Simulation summary

Calculations on TaSTe [P-6m2] with LDA yield a density of states within about 0.2 eV of the Fermi level of 1.031 states/eV per atom.

Calculations on copper (Cu) [No. 63] with WC yield a density of states within about 0.2 eV of the Fermi level of 0.296 states/eV per atom and a mean Fermi velocity of 10.26 10⁵ m/s.

With PBE, we obtain for Ni2Pd2GeSi3 [No. 6] a density of states within about 0.2 eV of the Fermi level of 0.302 states/eV per atom.

With PBE, we obtain for B1 scandium monosulfide (+3% (111) biaxial strain) a density of states within about 0.2 eV of the Fermi level of 0.546 states/eV per atom, a mean Fermi velocity of 6.864 10⁵ m/s, an energy relative to the unstrained cell of 12.93 meV/atom and a mean in-plane stress, positive in tension of 4.009 GPa.

With r²SCAN+rVV10, we obtain for Nb2ZrHfN4 [No. 25] ((001) biaxial strain, ε∥ = +2%, ε⊥ = 0) a density of states within about 0.2 eV of the Fermi level of 0.431 states/eV per atom.

With PBE, we obtain for AlSnCoRu [No. 99] a density of states within about 0.2 eV of the Fermi level of 0.353 states/eV per atom, a mean Fermi velocity of 4.396 10⁵ m/s, a spin polarisation near the Fermi level of 8.83 % and a largest spin moment on one atom of 0.514 μB.

Calculations on cubic Pt3Al with PBEsol yield a density of states within about 0.2 eV of the Fermi level of 0.656 states/eV per atom, a mean Fermi velocity of 3.856 10⁵ m/s, a shear modulus (Hill average) of 107.8 GPa, a Young's modulus (Hill average) of 283.3 GPa, an elastic constant C11 of 361.6 GPa and an elastic constant C12 of 200.0 GPa.

Calculations on SnSSe [No. 160] with r2SCAN yield a density of states within about 0.2 eV of the Fermi level of 0.278 states/eV per atom and a mean Fermi velocity of 5.189 10⁵ m/s.